Calculated properties

SCAN+rVV10 predicts that ordered LaIn$_{0.5}$Ga$_{0.5}$ [#123] has a N(E) within ~0.2 eV of E$_F$ of 0.535 states/eV per atom and an avg. Fermi velocity v$_F$ of 3.857 10⁵ m/s.
DFT (PBEsol) gives Al$_3$GaInN$_5$ [#44] a polycrystalline transverse sound velocity of 4.455 km s⁻¹ and a Debye temperature derived from elastic moduli of 653.7 K.
DFT (r2SCAN) gives CN$_3$Nb$_4$ [#10] a N(E) within ~0.2 eV of E$_F$ of 0.327 states/eV per atom.
PET-OMat-S (machine-learned potential) gives CuGeIrS$_4$ [#74] a modulus of rigidity (Hill average) of 47.35 GPa, a VRH Young's modulus of 121.2 GPa, a Voigt-Reuss-Hill Poisson ratio ν$_{VRH}$ of 0.280, a polycrystalline longitudinal sound velocity of 5.054 km s⁻¹, a polycrystalline transverse sound velocity of 2.794 km s⁻¹ and a Debye temperature derived from elastic moduli of 354.6 K.